Computed values

| Formula | Method | Remark | Result | measured |
|---|---|---|---|---|
| Ni3S2(01-12)/SrZrN2(10-14) stack, coincidence cell 2 | r²SCAN+rVV10 with HSE06 band edges | this method failed a lab check: a barrier's change between two metals on one substrate | φBn 0.200 eV; φBp 0.947 eV | - |
| monolayer GeS on TiSe2 | r²SCAN+rVV10 with HSE06 band edges | this method failed a lab check: a barrier's change between two contacts, against spectra | φBn 2.06 eV; φBp 0.338 eV | - |
| a-AlPrO3 deposited on GaN | r²SCAN with hybrid band edges | a learned potential made the glass; this method failed a lab check: barrier for electrons; 4f levels left out | ΔEc (AlPrO3 relative to GaN) 1.93 eV | - |
| SiGe(110) with a Hf overlayer | r²SCAN with HSE06 band edges | - | φBn 0.595 eV; φBp 0.439 eV | - |
| AlGaSb2(110) with a Tb overlayer | r²SCAN with HSE06 band edges | this method failed a lab check: a barrier's change between two contacts on one III–V crystal; this method failed a lab check: a barrier's change between two nitrides or other such compounds on Si or Ge; 4f levels left out | φBn 0.316 eV; φBp 0.532 eV | - |
| 1L GaTe supported on RuAl(110) | r²SCAN+rVV10 with HSE06 band edges | this method failed a lab check: a barrier's change between two contacts, against spectra | φBn 0.816 eV; φBp 1.31 eV | - |
| SrTl(100)/BaWO4(001) stack | r²SCAN+rVV10 with HSE06 band edges | this method failed a lab check: a barrier's change between two metals on one substrate | φBn 1.73 eV; φBp 4.49 eV | - |
| Fe(110)/GaAs(110) stack | r²SCAN+rVV10 with HSE06 band edges | this method failed a lab check: a barrier's change between two metals on one substrate | φBn 0.542 eV; φBp 0.764 eV | Fe on GaAs: Schottky barrier for electrons 0.84 eV (300 K, n-type, highest reported value), Schottky barrier for holes 0.6 eV (p-type, I-V) |
| Pt(111)/Te2O5(001) stack | r²SCAN+rVV10 with HSE06 band edges | this method failed a lab check: a barrier's change between two metals on one substrate | φBn 1.06 eV; φBp 2.28 eV | - |
| P-3m1 SiTe2(10-10) on F-43m ZnTe(110) | r²SCAN+rVV10 with HSE06 band edges | this method failed a lab check: a barrier's change between two metals on one substrate | φBn 1.62 eV; φBp 0.412 eV | - |
| Fm-3m Ir(111) on R-3m SrZrN2(10-14) | r²SCAN+rVV10 with HSE06 band edges | this method failed a lab check: a barrier's change between two metals on one substrate | φBn 0.170 eV; φBp 0.977 eV | - |
| Ag(110)/NaAlF4(010) stack | r²SCAN+rVV10 with HSE06 band edges | this method failed a lab check: a barrier's change between two metals on one substrate | φBn 2.88 eV; φBp 6.42 eV | - |
| TiGe2 on AlSb(001) | r²SCAN with HSE06 band edges | this method failed a lab check: a barrier's change between two contacts on one III–V crystal; this method failed a lab check: a barrier's change between two nitrides or other such compounds on Si or Ge | φBn 0.804 eV; φBp 0.767 eV | - |
| Al(100)/BaGeO3(001) stack | r²SCAN+rVV10 with HSE06 band edges | this method failed a lab check: a barrier's change between two metals on one substrate | φBn 0.626 eV; φBp 4.88 eV | - |
| 1L α-In2Se3 (octahedral In down) supported on Au(111) | r²SCAN+rVV10 with HSE06 band edges | this method failed a lab check: a barrier's change between two contacts, against spectra | φBn -0.425 eV; φBp 1.96 eV | - |
| Fm-3m Au(111) on P63/mmc Al5C3N(0001) | r²SCAN+rVV10 with HSE06 band edges | this method failed a lab check: a barrier's change between two metals on one substrate | φBn 1.39 eV; φBp 0.915 eV | - |
| HfH2(101)/orthorhombic CaSnO3(010) stack | r²SCAN+rVV10 with HSE06 band edges | this method failed a lab check: a barrier's change between two metals on one substrate | φBn 0.527 eV; φBp 3.68 eV | - |
| 1L SnSe supported on Os(0001) | r²SCAN+rVV10 with HSE06 band edges | the sheet didn't stay whole; this method failed a lab check: a barrier's change between two contacts, against spectra | φBn 0.646 eV; φBp 0.899 eV | - |
| HoTe(100)/BaZrO3(100) stack | r²SCAN+rVV10 with HSE06 band edges | this method failed a lab check: a barrier's change between two metals on one substrate; 4f levels left out | φBn 0.0608 eV; φBp 4.62 eV | - |
| Hf(10-11)/AlAs(110) stack | r²SCAN+rVV10 with HSE06 band edges | this method failed a lab check: a barrier's change between two metals on one substrate | φBn 0.588 eV; φBp 1.39 eV | - |
| HoAs(100)/InSb(100) stack | r²SCAN+rVV10 with HSE06 band edges | this method failed a lab check: a barrier's change between two metals on one substrate; 4f levels left out | φBn 0.148 eV; φBp -0.0597 eV | - |
| PdGa(110)/cubic PbTiO3(110) stack | r²SCAN+rVV10 with HSE06 band edges | this method failed a lab check: a barrier's change between two metals on one substrate | φBn 0.448 eV; φBp 2.26 eV | - |
| P6/mmm TaB2(0001) on C2/c SrAl4O7(100) | r²SCAN+rVV10 with HSE06 band edges | this method failed a lab check: a barrier's change between two metals on one substrate | φBn 0.862 eV; φBp 4.73 eV | - |
| Pd(001) on Al2O3(01−12) (corundum structure) | r²SCAN+rVV10 with HSE06 band edges | - | φBn 4.62 eV | - |
| Sb on AlGaAs2(110) | r²SCAN with HSE06 band edges | this method failed a lab check: a barrier's change between two contacts on one III–V crystal; this method failed a lab check: a barrier's change between two nitrides or other such compounds on Si or Ge | φBn 0.792 eV; φBp 0.947 eV | - |
| TbAs(100)/BaCu2Se2(100) stack | r²SCAN+rVV10 with HSE06 band edges | this method failed a lab check: a barrier's change between two metals on one substrate; 4f levels left out | φBn 0.780 eV; φBp 0.910 eV | - |
| Mo(111)/BaSi2O5(100) stack | r²SCAN+rVV10 with HSE06 band edges | this method failed a lab check: a barrier's change between two metals on one substrate | φBn 1.44 eV; φBp 5.24 eV | - |
| Zr on GaP(001) | r²SCAN with HSE06 band edges | this method failed a lab check: a barrier's change between two contacts on one III–V crystal; this method failed a lab check: a barrier's change between two nitrides or other such compounds on Si or Ge | φBn 0.866 eV; φBp 1.37 eV | - |
| Au(110)/KDyS2(10-14) stack | r²SCAN+rVV10 with HSE06 band edges | this method failed a lab check: a barrier's change between two metals on one substrate; 4f levels left out | φBn 1.09 eV; φBp 2.07 eV | - |
| CaAg(001)/InGaSb2(100) [zincblende (110)] stack | r²SCAN+rVV10 with HSE06 band edges | this method failed a lab check: a barrier's change between two metals on one substrate | φBn 0.0405 eV; φBp 0.0720 eV | - |
| Ru(0001)/Ca3PN(100) stack, coincidence cell 3 | r²SCAN+rVV10 with HSE06 band edges | this method failed a lab check: a barrier's change between two metals on one substrate | φBn 1.57 eV; φBp 0.0457 eV | - |
| RhSi(110)/Si(110) stack | r²SCAN+rVV10 with HSE06 band edges | this method failed a lab check: a barrier's change between two metals on one substrate | φBn 0.690 eV; φBp 0.425 eV | RhSi on Si: Schottky barrier for electrons 0.69 eV, Schottky barrier for holes 0.33 eV (p-type) |